gallium zinc oxide (amorphous, 1 Ga per 1 Zn), O atom (bonded to 2 Ga and 1 Zn; 4.00 Å from the defect) at interstitial H (charge -1; as a hydroxyl; nearest metals Zn at 2.4 Å, Ga at 2.4 Å, Zn at 2.4 Å, Zn at 2.6 Å and Ga at 3.2 Å) | HSE06 on r2SCAN geometries (remark: such values missed their lab check; a learned potential made the glass; metals trap two of the electrons; includes a lasting rearrangement of the glass) | ¹⁷O C_Q 5.85 MHz
amorphous phase of In-Ga-Zn-O with 4:1:1 cation stoichiometry, O atom (bonded to 2 In, 1 Ga and 1 Zn; 3.01 Å from the defect) at an O vacancy (charge +2; the missing O was bonded to 4 In; nearest metals In at 2.2 Å, In at 2.4 Å, In at 2.5 Å, In at 2.7 Å and In at 3.6 Å) | HSE06 on r2SCAN geometries (remark: such values missed their lab check; a learned potential made the glass) | ¹⁷O C_Q 2.91 MHz
indium zinc oxide (amorphous, 1 In per 2 Zn), O atom (bonded to 2 In and 2 Zn at 1.99 to 2.26 Å), defect-free, melt-quenched sample 5 | r2SCAN with semicore states (remark: such values missed their lab check; a learned potential made the glass) | ¹⁷O C_Q -1.55 MHz
gallium zinc oxide (amorphous, 1 Ga per 2 Zn), O atom (bonded to 2 Ga and 1 Zn; 3.97 Å from the defect) at an O vacancy (charge 0; the missing O was bonded to 1 Ga and 2 Zn; nearest metals Ga at 1.5 Å, Zn at 1.5 Å, Zn at 2.1 Å, Ga at 3.2 Å and Zn at 3.4 Å) | LAK on r2SCAN geometries (remark: such values missed their lab check; a learned potential made the glass) | ¹⁷O C_Q 4.56 MHz
indium zinc oxide (amorphous, 5 In per 1 Zn), O atom (bonded to 3 In and 1 Zn at 2.11 to 2.19 Å), defect-free, melt-quenched sample 6 | r2SCAN with semicore states (remark: such values missed their lab check; a learned potential made the glass) | ¹⁷O C_Q 1.40 MHz
amorphous In-Ga-Zn oxide (In:Ga:Zn = 2:1:3), O atom (bonded to 2 In, 1 Ga and 1 Zn at 1.82 to 2.63 Å), defect-free, quenched sample 3 | r2SCAN with semicore states (remark: such values missed their lab check; a learned potential made the glass; the sign means little, as η is near 1) | ¹⁷O C_Q -3.24 MHz
amorphous phase of In-Ga-Zn-O with 10:1:1 cation stoichiometry, O atom (bonded to 3 In at 2.02 to 2.19 Å), defect-free, melt-quenched sample 5 | LAK on r2SCAN geometries (remark: such values missed their lab check; a learned potential made the glass) | ¹⁷O C_Q 4.45 MHz
gallium zinc oxide (amorphous, 2 Ga per 1 Zn), O atom (bonded to 1 Ga and 2 Zn at 1.85 to 2.02 Å), defect-free, melt-quenched sample 5 | LAK on r2SCAN geometries (remark: such values missed their lab check; a learned potential made the glass) | ¹⁷O C_Q 6.01 MHz